Calculated properties

With DFT-r2SCAN, we obtain for LiAl7 [Fm-3m] a mean atomic volume of 16.0 A^3/atom.
Calculations on Cs2BiReO6 [Cm] with DFT-r2SCAN yield a magnetization M of 0.00 Bohr magnetons per atom.